Relaxed structures from a DFT study of an Al vacancy near the interface of Al2O3 on Al0.25Ga0.75N(0001)

They can include metastable forms and reference structures, such as a clean host or a free molecule. Learned potentials proposed many of the starting structures, and made any amorphous part.

A periodic cell (Al141Ga112H8N150O158, charge +4, net moment 1 μB), relaxed in HSE06:
569
Lattice="11.037 11.47 0 -11.92 11.47 0 -0.3357 -0.4538 23.5157" pbc="T T T"
N -8.43 12.358 0.019
N 3.054 12.355 0.034
N -6.339 14.645 0.036
N 2.531 3.999 0.131
N -0.53 4.796 0.135
N -3.635 5.499 0.085
N 0.805 10.088 0.087
N -3.193 13.862 0.147
N 5.129 14.649 0.051
N 2.088 15.465 0.119
N -0.964 16.259 0.112
N -4.074 16.956 0.067
N 0.362 21.566 0.068
N 0.355 1.687 0.212
N 4.712 6.282 0.218
N -4.561 8.597 0.192
N 6.923 8.584 0.199
N -0.08 13.15 0.217
N 8.284 13.871 0.173
N 4.269 17.767 0.225
N 1.732 7.079 0.3
N -1.442 7.849 0.339
N -7.536 9.333 0.252
N 3.944 9.318 0.291
N -2.362 10.931 0.31
N 9.118 10.918 0.344
N -5.386 11.634 0.322
N 6.094 11.631 0.341
N 1.294 18.554 0.282
N -1.874 19.308 0.316
Al -6.748 12.927 0.726
Al 4.734 12.928 0.742
Ga -9.738 13.649 0.728
Ga 1.742 13.651 0.734
Ga -1.445 14.476 0.748
Ga -4.57 15.185 0.683
Ga 6.91 15.193 0.693
Ga -1.001 3.008 0.766
Ga 1.222 5.251 0.816
Ga -1.908 6.005 0.821
Ga -4.939 6.771 0.789
Ga -8.913 10.628 0.759
Ga 2.566 10.622 0.78
Ga -0.528 11.338 0.809
Ga -7.598 15.925 0.771
Ga 3.873 15.943 0.768
Ga 0.779 16.73 0.799
Ga -2.347 17.467 0.797
Ga -5.377 18.222 0.782
Ga -0.086 19.827 0.847
Ga -0.959 22.814 0.813
Al 3.484 7.559 0.867
Ga 0.351 8.347 0.866
Ga -2.817 9.104 0.897
Ga 8.674 9.086 0.895
Al -5.819 9.839 0.862
Al 5.67 9.829 0.873
Al -3.64 12.187 0.878
Al 7.847 12.188 0.888
Al 3.041 19.052 0.851
N -0.969 2.979 2.72
N 4.309 4.49 2.731
N -4.96 6.808 2.748
N 6.518 6.798 2.738
N -8.931 10.676 2.721
N -6.755 12.868 2.673
N 4.72 12.869 2.7
N -9.773 13.646 2.705
N 1.708 13.642 2.729
N -1.414 14.445 2.708
N -4.529 15.197 2.687
N 6.952 15.204 2.697
N 3.868 15.97 2.732
N 2.952 19.039 2.74
N 1.232 5.307 2.771
N -1.873 6.023 2.78
N 3.39 7.558 2.756
N 0.383 8.312 2.811
N -2.76 9.1 2.821
N 8.724 9.093 2.814
N -5.824 9.896 2.752
N 5.656 9.891 2.762
N 2.544 10.674 2.757
N -0.541 11.373 2.76
N 10.946 11.38 2.756
N -3.683 12.156 2.761
N 7.8 12.16 2.767
N 0.792 16.78 2.757
N -2.313 17.487 2.758
N -0.053 19.785 2.791
Ga 2.542 3.979 3.344
Ga 4.752 6.277 3.346
Ga -7.617 9.377 3.343
Ga 3.867 9.36 3.344
Al -5.426 11.659 3.332
Al 6.068 11.655 3.325
Al -8.484 12.408 3.331
Al 2.995 12.404 3.35
Ga -0.097 13.171 3.339
Ga -3.197 13.949 3.347
Ga -6.288 14.665 3.314
Ga 5.195 14.682 3.309
Ga 2.102 15.465 3.33
Ga -4.091 16.973 3.347
Ga 4.306 17.768 3.348
Ga 0.362 1.705 3.354
Ga -0.535 4.754 3.386
Ga -3.653 5.513 3.361
Al 1.668 7.046 3.382
Ga -1.422 7.815 3.39
Ga -4.532 8.589 3.407
Ga 6.957 8.573 3.393
Ga 0.788 10.116 3.397
Ga -2.329 10.896 3.395
Ga 9.165 10.893 3.384
Ga 8.291 13.953 3.352
Ga -0.978 16.225 3.369
Al 1.235 18.526 3.367
Ga -1.852 19.28 3.37
Ga 0.365 21.594 3.389
N -5.406 11.659 5.24
N 6.092 11.656 5.232
N 0.307 1.736 5.315
N -2.701 2.488 5.322
N 2.533 3.99 5.302
N -3.674 5.558 5.324
N -6.689 6.325 5.316
N 4.792 6.316 5.307
N 1.644 7.048 5.289
N 6.99 8.567 5.349
N -7.643 9.399 5.298
N 3.837 9.384 5.316
N -10.656 10.14 5.337
N 9.173 10.848 5.344
N -8.524 12.38 5.252
N 2.956 12.369 5.336
N -0.154 13.197 5.318
N -3.151 13.954 5.316
N -6.285 14.692 5.276
N 5.203 14.708 5.28
N 2.097 15.472 5.298
N -0.999 16.186 5.339
N -4.115 17.024 5.307
N 1.22 18.52 5.272
N -1.887 19.317 5.324
N -0.56 4.721 5.353
N -1.454 7.853 5.355
N -4.494 8.575 5.368
N 0.797 10.132 5.364
N -2.317 10.851 5.361
Ga 4.788 12.924 5.841
Ga -0.085 -0.067 5.947
Ga 2.091 2.204 5.938
Al -0.976 2.97 5.943
Ga -4.058 3.751 5.912
Ga 4.311 4.51 5.881
Ga -1.881 6.037 5.921
Al -4.955 6.821 5.91
Al 6.525 6.814 5.897
Ga -8.053 7.6 5.902
Ga 3.421 7.56 5.891
Al -2.755 9.1 5.942
Al 8.738 9.094 5.913
Ga -5.855 9.881 5.906
Ga 5.65 9.873 5.877
Al -8.932 10.646 5.913
Al 2.523 10.586 5.887
Ga -3.651 12.162 5.922
Ga 7.861 12.161 5.915
Ga -6.756 12.909 5.887
Ga 1.606 13.714 5.873
Al -1.441 14.447 5.933
Ga -4.521 15.217 5.901
Ga 3.877 15.998 5.882
Ga 0.766 16.752 5.935
Ga -2.325 17.511 5.902
Ga -0.101 19.817 5.917
Ga 1.213 5.26 5.951
Ga 0.328 8.329 5.95
Ga -0.557 11.399 5.965
N 4.256 4.513 7.826
N -4.954 6.823 7.81
N 6.519 6.832 7.793
N 3.415 7.617 7.847
N 8.754 9.114 7.815
N 5.599 9.905 7.83
N -8.915 10.626 7.817
N -6.774 12.932 7.842
N 4.745 12.934 7.846
N 3.824 15.972 7.838
N -2.312 17.503 7.849
N -0.056 -0.029 7.909
N 2.049 2.251 7.92
N -0.987 2.926 7.862
N -4.05 3.714 7.879
N 1.238 5.254 7.942
N -1.869 6.031 7.873
N -8.045 7.638 7.863
N 0.333 8.344 7.936
N -2.729 9.126 7.855
N -5.899 9.893 7.861
N 2.526 10.587 7.875
N -3.65 12.192 7.894
N 7.843 12.192 7.889
N 1.599 13.719 7.929
N -1.434 14.395 7.856
N -4.499 15.194 7.858
N 0.802 16.715 7.926
N -0.1 19.81 7.87
N -0.521 11.445 7.96
Ga 2.954 12.418 8.018
Ga -6.732 6.317 8.41
Ga 4.752 6.302 8.404
Ga -4.531 8.642 8.435
Ga 6.973 8.633 8.421
Al 3.889 9.353 8.367
Al -3.199 13.945 8.438
Ga -6.311 14.72 8.418
Ga 5.186 14.736 8.436
Ga -4.09 17.015 8.444
Al 0.328 1.709 8.534
Al -2.728 2.469 8.452
Al 2.561 3.989 8.473
Ga -0.58 4.735 8.502
Ga -3.644 5.541 8.456
Ga 1.672 7.069 8.512
Ga -1.448 7.803 8.522
Al -7.629 9.401 8.457
Ga -10.669 10.118 8.519
Ga -2.321 10.912 8.53
Ga 9.21 10.895 8.473
Ga -5.446 11.682 8.49
Ga 6.079 11.665 8.486
Ga -8.538 12.412 8.498
Al -0.143 13.191 8.527
Al 2.125 15.477 8.458
Ga -1.031 16.217 8.476
Ga 1.233 18.562 8.473
Ga -1.861 19.281 8.485
Ga 0.729 10.113 8.559
N 4.13 9.203 10.236
N -2.708 2.497 10.347
N -6.728 6.281 10.341
N 4.764 6.282 10.332
N -3.186 13.973 10.321
N 2.631 4.015 10.389
N -3.677 5.567 10.419
N -4.547 8.724 10.379
N 6.975 8.724 10.365
N -7.63 9.436 10.359
N 9.249 10.889 10.425
N -6.344 14.759 10.353
N 5.165 14.78 10.384
N 2.198 15.497 10.382
N -4.12 17.038 10.395
N 1.251 18.56 10.448
N -1.846 19.244 10.438
N 0.294 1.708 10.49
N -0.618 4.724 10.482
N 1.666 7.094 10.515
N -1.463 7.762 10.482
N -10.624 10.072 10.487
N -2.324 10.93 10.515
N -5.501 11.698 10.457
N 6.053 11.689 10.477
N -8.576 12.387 10.47
N -0.172 13.2 10.505
N -1.06 16.199 10.455
O 0.472 10.046 10.591
N 2.735 12.093 10.7
Ga 0.745 16.788 10.85
Ga -4.042 3.779 10.931
Ga 1.217 5.22 10.896
Ga -4.996 6.894 10.927
Ga 6.5 6.889 10.948
Ga -4.559 15.229 10.886
Al -1.018 2.955 11.044
Al 4.365 4.567 10.98
Ga -7.989 7.631 10.957
Ga 3.486 7.554 11.009
Ga -2.756 9.124 11.034
Ga 8.785 9.118 10.994
Al -5.902 9.929 10.983
Al 5.69 9.921 11.043
Ga -3.725 12.216 11.047
Ga 7.95 12.164 11.041
Ga -6.833 13.012 11.019
Al -1.555 14.476 11.037
Al 3.932 16.057 11.027
Ga 2.072 2.257 11.067
Al -8.929 10.628 11.105
N 2.742 11.077 11.104
Ga -0.104 19.775 11.135
Ga -1.957 6.008 11.186
Ga 0.256 8.216 11.201
Ga -11.952 11.316 11.176
Ga 1.362 14.049 11.203
Ga -2.406 17.517 11.163
Ga -0.653 11.449 11.301
Ga 5.164 13.133 11.265
H 7.882 12.167 12.584
H -3.669 12.266 12.581
O 1.116 5.008 12.721
O -4.912 7.329 12.697
O 6.596 7.414 12.702
O -6.135 9.897 12.727
O 6.776 14.694 12.728
O -4.635 14.886 12.71
O -7.209 16.265 12.741
O 0.699 16.533 12.669
O -7.617 7.492 12.759
O 3.869 7.53 12.805
O 5.301 9.993 12.762
O 4.257 13.404 12.836
O -7.224 13.539 12.822
O -1.573 14.486 12.85
O 4.212 16.181 12.813
O -2.845 20.456 12.819
O -1.12 2.973 12.868
O -2.373 8.922 12.869
O -8.886 10.8 12.905
O 1.852 2.454 12.984
O -2.501 6.096 13.031
O 1.353 13.969 13.012
O -2.943 17.599 12.989
O -0.212 19.388 13.032
O -0.682 22.223 12.977
O 0.223 7.911 13.134
O -0.481 11.446 13.4
Al -3.379 7.603 13.534
O 2.655 11.412 13.572
Al -6.262 14.88 13.614
Al -3.752 19.141 13.555
Al -2.777 2.81 13.736
Al 0.478 3.561 13.678
Al -6.166 8.283 13.693
Al 5.337 8.29 13.732
Al -3.264 14.34 13.735
Al 5.099 14.784 13.719
Al -0.038 15.196 13.683
Al 3.991 6.054 13.804
Al 0.821 6.346 13.83
Al -7.322 10.708 13.816
Al 3.509 17.537 13.787
Al 0.383 17.9 13.776
Al -1.336 20.702 13.945
Al 4.257 10.767 13.962
Al -8.619 13.65 13.989
Al 2.692 13.36 14.069
Al -1.02 8.93 14.188
Al -10.353 11.187 14.196
Al 1.077 11.198 14.357
O -0.825 16.827 14.528
O -0.4 5.313 14.596
O 2.411 6.175 14.645
O -3.291 12.723 14.562
O 8.177 12.721 14.63
O 1.944 17.653 14.636
O -4.507 8.495 14.74
Al -2.177 5.657 14.835
O 6.971 8.558 14.757
O -6.461 11.908 14.775
O -7.758 15.013 14.845
Al -2.617 17.176 14.789
O -6.388 6.752 14.898
O 5.113 6.787 14.912
O -7.219 9.296 14.867
O 4.309 9.327 14.931
Al -1.79 11.834 14.855
O 3.611 14.752 14.892
O 0.401 0.827 15.038
O -2.526 3.918 15.032
O -1.855 7.547 15.046
O -8.89 12.197 15.011
O -5.196 14.369 15.023
O -2.887 15.416 15.018
O -2.346 19.064 14.986
O -2.055 10.135 15.136
O 9.466 10.208 15.117
O 4.87 12.009 15.06
O 6.186 14.36 15.12
O 0.283 21.138 15.114
O 0.61 9.703 15.174
Al 9.703 11.931 15.258
O 0.856 3.364 15.405
Al -4.938 12.534 15.384
O 1.559 12.573 15.386
O 0.413 14.903 15.351
Al 6.581 12.579 15.522
O -4.408 17.29 15.531
O -3.971 5.827 15.553
Al -3.533 9.501 15.859
Al 8.025 9.514 15.85
Al -4.999 7.198 16.016
Al 6.527 7.217 16.025
Al -4.008 4.114 16.212
Al -4.4 15.567 16.181
Al -0.1 4.744 16.345
O -4.368 10.934 16.284
Al -7.446 12.233 16.35
O -1.173 12.716 16.263
Al -0.561 16.22 16.3
Al 2.371 6.363 16.418
O 7.213 10.972 16.394
Al 1.902 17.826 16.413
Al 0.554 1.931 16.55
Al -7.455 9.035 16.564
Al 4.057 9.023 16.624
Al 0.461 13.495 16.553
Al -7.562 15.334 16.593
Al 3.86 15.282 16.603
O -8.972 8.106 16.706
O 2.513 8.132 16.688
O -1.185 1.314 16.762
O -1.737 5.656 16.827
O 0.73 6.201 16.798
Al 0.967 9.079 16.827
Al 4.276 12.265 16.76
O -2.171 17.108 16.774
O 0.267 17.65 16.807
Al 0.531 20.572 16.759
Al -2.275 18.895 16.942
Al -1.854 7.431 16.992
O -3.512 8.137 16.986
O -5.773 12.811 16.997
O -3.939 19.612 16.982
O -8.106 13.746 17.137
O -6.184 7.929 17.215
O 5.315 7.911 17.243
O 5.875 12.844 17.206
O -5.963 15.844 17.229
O 5.45 15.853 17.233
O 3.273 5.126 17.28
O -0.694 8.755 17.322
O -7.524 10.669 17.293
O 3.399 13.699 17.283
O 2.791 16.557 17.256
O -1.134 20.238 17.288
O 4.009 10.643 17.402
O -0.549 14.834 17.491
O -0.188 3.42 17.563
O -3.328 15.043 17.584
O -2.994 3.681 17.68
Al -2.113 13.73 17.661
Al -4.755 11.718 17.831
Al -1.84 2.389 17.976
Al 6.855 11.668 18.002
O -10.41 12.785 17.975
O -3.219 12.39 18.233
O 1.105 12.873 18.198
O -9.932 9.797 18.344
O 1.571 9.791 18.374
Al -2.801 16.589 18.535
Al -2.406 5.21 18.585
O 8.122 12.558 18.69
Al -8.638 13.706 18.823
O -2.192 18.493 18.82
O -1.761 7.089 18.875
Al -6.425 7.584 18.947
Al 5.079 7.546 18.969
Al -1.192 9.201 19.009
Al 2.844 13.709 19.007
Al -1.608 20.71 18.956
O -5.547 10.739 19.07
O 5.959 10.655 19.134
Al -10.376 11.388 19.09
Al -6.017 15.979 19.055
Al 5.439 16.012 19.063
O 2.117 3.59 19.212
O -7.744 8.744 19.245
O -2.788 9.986 19.24
O 8.697 9.999 19.18
Al -7.379 10.581 19.217
O -0.615 10.905 19.175
Al 1.1 11.366 19.158
O -1.056 22.404 19.193
Al 2.937 5.211 19.258
O 4.661 5.885 19.297
O 1.682 6.549 19.342
O 3.749 8.699 19.277
Al 4.147 10.518 19.336
O -1.382 13.484 19.326
Al -0.145 14.758 19.317
O 1.681 15.101 19.259
Al 2.472 16.716 19.265
O 4.194 17.383 19.283
O 1.239 18.042 19.322
Al 0.299 3.378 19.353
O -0.884 2.075 19.502
O -0.833 4.838 19.501
Al -2.075 11.839 19.493
O 3.026 11.943 19.525
O -8.523 11.992 19.459
O -7.129 14.642 19.531
O -1.226 16.254 19.456
O -4.358 16.503 19.54
Al 1.488 19.843 19.515
O -3.961 5.11 19.582
Al 1.949 8.346 19.556
Al 9.462 11.886 19.621
O 4.378 14.658 19.592
Al -0.189 6.559 19.718
Al 7.161 9.53 19.745
Al -4.377 9.611 19.735
Al -0.633 18.011 19.664
O -5.004 8.025 19.808
O 6.504 7.963 19.829
O -0.342 19.876 19.936
O 0.124 8.407 19.967
O -10.33 11.119 21.015
O 1.158 11.096 21.04
O 0.555 3.549 21.229
O 3.051 5.034 21.179
O -7.492 10.529 21.183
O 4.008 10.485 21.25
O -2.667 12.001 21.21
O -5.201 13.468 21.196
O 0.081 14.91 21.215
O 2.586 16.525 21.197
O -9.441 8.586 21.333
O 8.866 11.989 21.322
O 6.276 13.458 21.256
O 2.049 8.565 21.369
O -8.518 13.667 21.427
O 2.932 13.659 21.382
Al -6.693 14.312 21.419
O -6.118 16.139 21.411
O -1.113 17.719 21.428
O -2.548 3.766 21.488
Al -3.895 5.048 21.534
O -0.678 6.282 21.471
O 7.271 9.63 21.506
O -4.253 9.677 21.502
Al 4.803 14.333 21.455
O -2.975 15.215 21.47
O 5.345 16.162 21.45
Al -4.318 16.49 21.5
O -3.472 6.846 21.61
O 4.823 7.536 21.613
O -6.669 7.556 21.597
O -1.451 9.197 21.626
Al -8.741 11.842 21.555
Al 2.754 11.82 21.575
O -3.896 18.283 21.6
O -1.886 20.657 21.627
Al 0.032 20.99 21.634
Al -0.89 4.46 21.739
Al 0.475 9.5 21.659
Al 1.777 15.024 21.743
Al -1.321 15.903 21.706
Al 2.244 3.553 21.766
Al -4.867 7.994 21.761
Al 6.631 7.96 21.778
Al -3.594 13.504 21.77
Al 7.894 13.505 21.796
Al 4.476 5.79 21.868
Al -7.82 8.923 21.899
Al 3.668 8.88 21.949
Al 4.015 17.286 21.879
Al -1.863 7.459 22.028
Al -2.735 10.405 22
Al 8.761 10.38 22.046
Al -2.283 18.908 22.001
H 0.01 1.213 22.709
H -0.41 12.685 22.713
H 1.369 6.649 22.797
H -5.693 11.156 22.814
H 5.782 11.16 22.832
H 0.934 18.125 22.778
